1. rhombohedral Bi1 Co2 O6 Sb1 in #148, treated as non-magnetic: BEEF-vdW density of states within about 0.2 eV of the Fermi energy 0.692 states/eV per atom
2. cubic Fe1 Hf3 in #223: PBEsol+SOC (remark: not the ground state) density of states within about 0.2 eV of the Fermi energy 1.491 states/eV per atom, largest local magnetic moment (spin contribution) 1.948 Bohr magnetons, maximum absolute local orbital moment 0.088 Bohr magnetons
3. hexagonal Ni5 Pt1 in #189: LDA (VWN) density of states within about 0.2 eV of the Fermi energy 1.854 states/eV per atom, electron spin polarization in an energy window around E_F -78.31 %, largest local magnetic moment (spin contribution) 0.688 Bohr magnetons
4. hexagonal Cu2 Sn1 Zr1 in #194: DFT-LDA density of states within about 0.2 eV of the Fermi energy 0.253 states/eV per atom
5. tetragonal Co1 Pd1 Zn6 in #123, 5 GPa: BEEF-vdW density of states within about 0.2 eV of the Fermi energy 0.508 states/eV per atom
6. monoclinic Nb1 Ni5 in #12: HSE06 hybrid DFT density of states within about 0.2 eV of the Fermi energy 0.427 states/eV per atom
7. tetragonal Bi1 N1 Ni1 O1 in #129, 6 GPa: DFT-LDA density of states within about 0.2 eV of the Fermi energy 0.254 states/eV per atom
8. tetragonal B1 W2 in #140: MS-PBEl density of states within about 0.2 eV of the Fermi energy 0.570 states/eV per atom